DFT results

Q: What does r2SCAN give for melilite-type Ba2CuGe2O7 (remark: doubtful)?
A: The m_h* (harmonic average over directions) is 1.602 m₀.